[RPBE] N_i at the Σ5(210)[001] STGB in L1_2 Al3Sc, 0.89 solute atoms/nm² (remark: not checked against measurements): ΔE_seg, most stable site, referenced to the like site in bulk Al3Sc (negative for binding) = -0.70 eV